DFT results

the gas-phase ion-pair formation e⁻ + CF3CHF → C2HF3⁺ + F⁻ + e⁻, parent molecule: 1,2,2,2-tetrafluoroethyl radical
functional: CCSD(T)//ωB97X-D3(BJ)
remark: not checked against measurements
thermochemical threshold energy at 0 K: 9.58 eV

gas-phase dissociative electron attachment e⁻ + C5F12 → n-C4F9 + CF3⁻, parent molecule: perfluoropentane
functional: ωB97M-V//ωB97X-D3(BJ)
remark: not checked against measurements
thermochemical threshold energy at 0 K: 2.10 eV

gas-phase ion-pair formation e⁻ + MoO(OEt) → MoO⁻ + OEt⁺ (rearranged) + e⁻
functional: CCSD(T)//ωB97X-D3(BJ)
remark: not checked against measurements; some of this molecule's thresholds have a large triples correction; a ground state's spin is unsure
thermochemical threshold energy at 0 K: 9.71 eV

gas-phase dissociative ionization e⁻ + SH(OMe) → SH + OCH3⁺ (rearranged) + 2 e⁻
functional: ωB97M-V//ωB97X-D3(BJ)
remark: not checked against measurements
thermochemical threshold energy at 0 K: 9.71 eV

EI fragmentation (CF3)2CHOH + e⁻ → [CF3]⁺ + CF3CHOH + 2e⁻ (gas phase), parent molecule: hexafluoroisopropanol
functional: ωB97M-V//ωB97X-D3(BJ)
thermochemical threshold energy at 0 K: 12.76 eV

gas-phase dissociative ionization e⁻ + iPrOH → iPr⁺ + OH + 2 e⁻, parent molecule: isopropanol
functional: B2GP-PLYP-D3(BJ)//ωB97X-D3(BJ)
remark: this method's mean absolute error is over its lab check's limit
thermochemical threshold energy at 0 K: 11.25 eV

gas-phase dissociative electron attachment e⁻ + RhCp(py) → Rh(py)⁻ (rearranged) + Cp, py: pyridine
functional: B2GP-PLYP-D3(BJ)//ωB97X-D3(BJ)
remark: not checked against measurements
thermochemical threshold energy at 0 K: 3.09 eV

gas-phase DEA pathway of Co(CO)(NO)(PH3) with Co(CO)(PH3)⁻ as the ionic fragment and NO as the neutral fragment
functional: PBE0-D3(BJ)//ωB97X-D3(BJ)
remark: not checked against measurements; a ground state's spin is unsure; a structure keeps a stray imaginary mode
thermochemical threshold energy at 0 K: 1.74 eV